{"compound": "Rb2Ni3SbO8", "space_group": "P-1, triclinic", "method": "r2SCAN+U", "mean atomic volume [Å³ per atom]": 14.3}
{"compound": "NaSc3S4", "space_group": "R-3m", "system": "(01-15) surface", "method": "r2SCAN+rVV10", "E_surf [J/m^2]": 0.83}
{"compound": "Lu5AlTeO12", "space_group": "C2, monoclinic", "system": "temperature: 300", "method": "hybrid DFT (HSE06)", "phonon thermal conductivity in the direction of highest conductivity at 300 K from HSE06 Boltzmann transport calculations [W m⁻¹ K⁻¹]": 9.69, "directionally averaged lattice thermal conductivity κ_L of the isotopically pure crystal at 300 K from the HSE06 phonon BTE [W m⁻¹ K⁻¹]": 8.63, "proportion of heat-carrying phonon scattering due to 4-phonon interactions at 300 K (Peierls-Boltzmann equation, HSE06 hybrid functional) [%]": 3.3, "phonon MFP at 50% of cumulative κ_L at 300 K from the HSE06 Boltzmann transport equation [nm]": 78.6, "κ_lat (a axis, 300 K, HSE06 BTE) [W m⁻¹ K⁻¹]": 7.82, "phononic thermal conductivity κ_ph parallel to the crystallographic b axis at 300 K from the BTE at the HSE06 level [W m⁻¹ K⁻¹]": 9.69}
{"compound": "Nb4As3N(11-21) surface", "space_group": "P63/mmc, hexagonal", "method": "DFT (r2SCAN)", "E_surf [J/m^2]": 1.93}
{"compound": "Si5C2N4(10-10) surface", "space_group": "P31m, trigonal", "method": "DFT (r2SCAN)", "E_surf [J/m^2]": 2.78}
{"compound": "Ta2Zn3Al14Si", "space_group": "R-3m", "method": "DFT (r2SCAN)", "D_calc [g cm⁻³]": 5.10, "signed distance to the hull of all other phases (positive above) [meV atom⁻¹]": 142, "E_coh [eV per atom]": 3.77, "density of states at the Fermi level [per eV per atom]": 0.41}
{"compound": "K2Se5", "space_group": "C2/m", "method": "r2SCAN+rVV10", "heat of formation [eV per atom]": -0.70}
{"compound": "Ti2SiC", "space_group": "P63/mmc, hexagonal", "method": "DFT (r2SCAN)", "modulus of elasticity in shear [GPa]": 128, "E-modulus [GPa]": 309}